Computed values

## isolated Ti atom on Ru(0001) precovered with 1 ML of fcc-site H
r2SCAN+rVV10 results
remark: it has partly or wholly broken a bond of the surface
minimum adatom–H distance at the TS of the lowest-barrier hop: 1.76 Å
height h at the TS of the most favorable hop, above the top atom of the clean surface: 0.89 Å
net atomic charge from Bader analysis at the saddle of the easiest hop: 1.54 e
abs(ms) of the adatom from Hirshfeld partitioning, saddle point of the lowest-barrier hop: 0.00 μB